Simulation summary

A vanadium-for-Zr substitution in ZrTaC2 [No. 166] (1 of 8 replaced) was studied in r2SCAN+SOC, where its density of states within about 0.4 eV of the Fermi level equals 0.293 states/eV per atom.

A sheet of ZrCl was studied in r2SCAN+SOC, where its density of states within about 0.4 eV of the Fermi level equals 0.446 states/eV per atom.

Within r2SCAN+SOC, PtZn3 [No. 59] (remark: doubtful: it includes the strain energy of another functional's geometry) is found to have a formation energy of -0.4 eV/atom.

Within r2SCAN, a (110)-oriented NbPd3Zn2 surface [No. 123] (8.0 Å slab) is found to have a density of states within about 0.2 eV of the Fermi level of 0.537 states/eV per atom.